First-principles data

MoFeB2 (Amm2) by DFT-r2SCAN => field gradient Vzz (Mo) -3.40 ×10²¹ V/m², field gradient's asymmetry (Mo) 0.20, quadrupole coupling size (Mo) 1.81 MHz, highest NQR line (Mo) 0.539 MHz, field gradient Vzz (Fe) -1.47 ×10²¹ V/m², field gradient's asymmetry (Fe) 0.24
Sr2UVS6 (P-1) by DFT-r2SCAN => effective density of valence states at 300 K 3.5e+19 per cm³, distance to the next valence band of its spin 0.22 eV, distance to the valence top of the other spin 0.61 eV
Pd7AuTe2 (I4/mmm) by DFT-r2SCAN => formation energy -0.2 eV/atom
BaCaAuSi3 (Fmmm) by DFT-r2SCAN => field gradient Vzz (Ba) -5.01 ×10²¹ V/m², field gradient's asymmetry (Ba) 0.70, quadrupole coupling size (Ba) 28.6 MHz, highest NQR line (Ba) 15.4 MHz, field gradient Vzz (Ca) 0.61 ×10²¹ V/m², field gradient's asymmetry (Ca) 0.11
Ca2La2Pd3 (R-3m) by DFT-r2SCAN => permittivity at 633 nm (ε1) -4.8, permittivity at 633 nm (ε2) 13
In3Sb5O12 (I-43m) by DFT-r2SCAN => bulk over shear modulus 2.23, longitudinal sound speed 4.47 km/s, transverse sound speed 2.37 km/s, mean sound speed 2.65 km/s, Debye temperature 321 K, minimum lattice thermal conductivity 0.85 W/(m K)
LaSnOS2 (P4/nmm) by DFT-r2SCAN => colour CIELAB (L*) 55, colour CIELAB (a*) 2, colour CIELAB (b*) 3, colour CIELAB (C*) 3
RaY2Si2S8 (Cc) by DFT-r2SCAN => electrons per atom (filled shells, Y 4d) 1.6, electrons per atom (filled shells, Si 3p) 2.2, electrons per atom (filled shells, S 3p) 4.8, band centre from the valence band top (filled shells, S 3p) -2.10 eV
Nb3Al2C (P4132) by DFT-r2SCAN => interband ε2 (3 eV) 17, interband ε2 (5 eV) 11
ScSiTe3 (P-31m) by r²SCAN+rVV10 => distance to the next valence band 0.00 eV
CuNiO2 (P63/mmc) by DFT-r2SCAN => mean spins with what they induce (Ni) 1 μB
Li2SrPaCl8 (Cmmm) by r²SCAN+rVV10 => site moments (Pa) 0.92 μB
Mn20Si12C (P2/m) by DFT-r2SCAN => resistivity times mean free path along worst axis 32.2 ×10⁻¹⁶ Ω m², spin polarisation of current 56 %
Ba2InAlSe5 (Cmc21) by r²SCAN+rVV10 => elastic constant (C44) 16.7 GPa, elastic constant (C55) 29.5 GPa, elastic constant (C66) 25.7 GPa
SrCu2(SeO3)2Cl2 (P21) by DFT-r2SCAN => volume 16 Å³/atom
CaY2Se4 (P2/m) by r²SCAN+rVV10 => distance to the next valence band 0.01 eV
KAg2NpCl8 (P-1) by r²SCAN+U => mean Bader charge (K) 0.90 e, mean Bader charge (Ag) 0.72 e, mean Bader charge (Np) 2.36 e, mean Bader charge (Cl) -0.59 e
K2Ca2(SO4)3 (P212121) by DFT-r2SCAN => electrons per atom (filled shells, K 3p) 6.0, band centre from the valence band top (filled shells, K 3p) -10.94 eV, electrons per atom (filled shells, S 3p) 1.2, band centre from the valence band top (filled shells, S 3p) -5.80 eV, electrons per atom (filled shells, O 2p) 5.0, band centre from the valence band top (filled shells, O 2p) -2.47 eV
Sr2RhBiN (P4/mmm) by r²SCAN+rVV10 => formation energy -0.7 eV/atom
FeSbO2F2 (C2/c) by r²SCAN+U shifted to the HSE06 gap => calculated onset above band gap 0.05 eV, onset of direct absorption at 10 per μm 2.66 eV, direct absorption at 589 nm 0.00 per μm, efficiency of an ideal solar cell 0.5 μm thick by direct absorption 14.5 %
TaRh2Pt3 (Fddd) by DFT-r2SCAN => interband ε2 (0.5 eV) 157, interband ε2 (0.75 eV) 118, interband ε2 (1 eV) 75, interband ε2 (1.25 eV) 54, interband ε2 (1.5 eV) 38, interband ε2 (2 eV) 25
V2WPt5 (Pbam) by DFT-r2SCAN => volume 15 Å³/atom
IrSbS4 (C2/m) by r²SCAN+rVV10 => electron mass (along b) 0.38 m_e, electron mass (at 4° from the normal to the ab plane) 0.58 m_e, electron mass (at 4° from a) 1.5 m_e
BaYbZn2Sn2 (P-3m1) by DFT-r2SCAN => resistivity times mean free path along worst axis 75.0 ×10⁻¹⁶ Ω m²
MgNpO4 (Cmmm) by DFT-r2SCAN => formation energy -3.0 eV/atom
Ba2Pd2Al (Fdd2) by DFT-r2SCAN => colour CIELAB (L*) 75, colour CIELAB (a*) 4, colour CIELAB (b*) 6, colour CIELAB (C*) 7
Zn2Ga3Sn (Cmcm) by DFT-r2SCAN => electrons per atom (filled shells, Sn 5s) 1.6, band centre from the Fermi level (filled shells, Sn 5s) -6.69 eV, electrons per atom (filled shells, Sn 5p) 2.6, band centre from the Fermi level (filled shells, Sn 5p) -3.46 eV
Na3U4O12 (R-3) by r²SCAN+U shifted to the HSE06 gap => onset of direct absorption at 1 per μm 4.48 eV, calculated onset above band gap 1.57 eV, onset of direct absorption at 10 per μm 4.70 eV, direct absorption at 589 nm 0.00 per μm, efficiency of an ideal solar cell 0.5 μm thick by direct absorption 0.9 %
MgRh2PtB (P4/mmm) by DFT-r2SCAN => states at Fermi level with spin-orbit coupling 0.71 per eV per atom, cohesive energy with spin-orbit coupling 5.20 eV/atom
C12H10ClF3O3 (P-1) by r²SCAN+rVV10 shifted to the HSE06 gap => refractive index at long wavelengths 1.70, electronic permittivity 2.88, refractive index at 589 nm 1.75, birefringence at long wavelengths 0.298, birefringence at 589 nm 0.366, Abbe number 18
MnNi2Ge3 (Cmmm) by DFT-r2SCAN => mean Bader charge (Mn) 0.54 e, mean Bader charge (Ni) -0.19 e, mean Bader charge (Ge) -0.05 e
LiHgPO4 (I-4) by DFT-r2SCAN => hole mass (in the ab plane) 7.1 m_e, hole mass (along c) 8.3 m_e